DFT results

r²SCAN run on Ba2LiO6Ru in Fm-3m, Li-site Cu, 1/4 substitution finished: density of states within about 0.4 eV of the Fermi level = 0.380 states/eV per atom, spin polarisation near the Fermi level = 66.02 %, net spin moment of the cell = 6.642 μB, largest spin moment on one atom = 0.831 μB
HSE06 run on Ca3LaPd4 in P4/mmm, Mg substituting for Ca (next to 6 Ca and 8 Pd), 1 in 12 (remark: doubtful) finished: density of states within about 0.4 eV of the Fermi level = 0.329 states/eV per atom
HISS run on C3Ta5V in P3m1 finished: density of states within about 0.4 eV of the Fermi level = 0.243 states/eV per atom
HSE06 run on FeMn3Ni12 in Cmmm, neutral Fe-on-Mn antisite defect (site 2 of 2), calculated in a cell of 32 atoms finished: density of states within about 0.4 eV of the Fermi level = 0.189 states/eV per atom, spin polarisation near the Fermi level = 2.23 %, net spin moment of the cell = 45.91 μB, largest spin moment on one atom = 3.906 μB
PBEsol run on AlGaLaY in F-43m, Al-site Ge, 1/16 substitution finished: density of states within about 0.4 eV of the Fermi level = 0.496 states/eV per atom
HSE12s run on Pd3Sn2S2 in I213 finished: density of states within about 0.4 eV of the Fermi level = 0.272 states/eV per atom
PBEsol run on TaNbMo2C2 in P3m1 finished: density of states within about 0.4 eV of the Fermi level = 0.378 states/eV per atom
PBEsol run on hexagonal CoGeMn in P6_3/mmc, Mn-site Zn, 1/12 substitution finished: density of states within about 0.4 eV of the Fermi level = 0.779 states/eV per atom, spin polarisation near the Fermi level = -12.59 %, net spin moment of the cell = 31.48 μB, largest spin moment on one atom = 2.694 μB
HSE06 run on Cu2Ga2NiPdZr2 in P-4m2, neutral Ni-on-Ga antisite defect, calculated in a cell of 32 atoms finished: density of states within about 0.4 eV of the Fermi level = 0.349 states/eV per atom
PBEsol run on CuLa4Zn in P4/mmm, neutral Cu-on-Zn antisite defect, calculated in a cell of 24 atoms finished: density of states within about 0.4 eV of the Fermi level = 1.185 states/eV per atom
SOGGA11 run on AgS2SeY4 in P2/m finished: density of states within about 0.4 eV of the Fermi level = 0.539 states/eV per atom
PBEsol run on CGe8Sn5 in Cm, neutral Ge-on-Sn antisite defect (site 1 of 5), calculated in a cell of 42 atoms finished: density of states within about 0.4 eV of the Fermi level = 0.132 states/eV per atom